PBE0-D3(BJ)//ωB97X-D3(BJ) gives the gas-phase EI fragmentation pathway C2H3 + e⁻ → CH2C + H⁺ + 2e⁻ (parent molecule: vinyl radical) (remark: not checked against measurements) a minimum energy thermochemically required for the reaction at 0 K of 17.17 eV. ωB97M-V//ωB97X-D3(BJ) predicts that the gas-phase dissociative ionization e⁻ + HiPr-amd → (CH3)2CHNHC(CH3)NC(CH3)2⁺ + H + 2 e⁻ (parent molecule: N,N'-diisopropylacetamidine) has a minimum energy thermochemically required for the reaction at 0 K of 8.44 eV. ωB97M-V//ωB97X-D3(BJ) gives the gas-phase dissociative ionization e⁻ + BCl2(OMe) → BCl(OMe) + Cl⁺ + 2 e⁻ (remark: not checked against measurements) a minimum energy thermochemically required for the reaction at 0 K of 18.23 eV. B2GP-PLYP-D3(BJ)//ωB97X-D3(BJ) gives the gas-phase ion-pair dissociation e⁻ + RuO2H → Ru(O)H⁺ + O⁻ + e⁻ (remark: not checked against measurements; a ground state's spin is unsure) a minimum energy thermochemically required for the reaction at 0 K of 13.16 eV. PBE0-D3(BJ)//ωB97X-D3(BJ) predicts that the dissociative attachment of a free electron to SnH3F (gas phase, products SnH3⁻ and F) (remark: not checked against measurements) has a minimum energy thermochemically required for the reaction at 0 K of 3.04 eV. B2GP-PLYP-D3(BJ)//ωB97X-D3(BJ) predicts that the gas-phase ion-pair formation e⁻ + CoCp(CO)(N2) → Co(CO)(N2)⁺ + Cp⁻ + e⁻ (remark: not checked against measurements; a ground state's spin is unsure) has a minimum energy thermochemically required for the reaction at 0 K of 8.79 eV. PBE0-D3(BJ)//ωB97X-D3(BJ) gives the gas-phase dissociative ionization e⁻ + AlMe2(PH3) → AlMe(PH3)⁺ + CH3 + 2 e⁻ (remark: not checked against measurements) a minimum energy thermochemically required for the reaction at 0 K of 8.78 eV. r2SCAN-D4//ωB97X-D3(BJ) gives the reaction RhFCl(g) + e⁻ → RhF(g) + Cl⁻(g) (remark: not checked against measurements; an electronic state is unsure) a minimum energy thermochemically required for the reaction at 0 K of 0.19 eV. r2SCAN-D4//ωB97X-D3(BJ) predicts that the gas-phase ion-pair formation e⁻ + Ru(CO)3(CNMe) → Ru(CO)2(CNMe)⁻ + CO⁺ + e⁻ (CNMe: methyl isocyanide) (remark: not checked against measurements) has a minimum energy thermochemically required for the reaction at 0 K of 14.32 eV. r2SCAN-D4//ωB97X-D3(BJ) gives the gas-phase ion-pair formation e⁻ + GaCl2(SMe) → GaCl2⁻ + SMe⁺ + e⁻ (remark: not checked against measurements) a minimum energy thermochemically required for the reaction at 0 K of 9.29 eV. ωB97M-V//ωB97X-D3(BJ) predicts that the gas-phase ion-pair formation e⁻ + WO2Me → W(O)Me⁺ + O⁻ + e⁻ (remark: not checked against measurements) has a minimum energy thermochemically required for the reaction at 0 K of 13.41 eV. ωB97M-V//ωB97X-D3(BJ) predicts that the reaction AsO2(g) + e⁻ → AsO(g) + O⁻(g) (remark: not checked against measurements) has a minimum energy thermochemically required for the reaction at 0 K of 2.04 eV.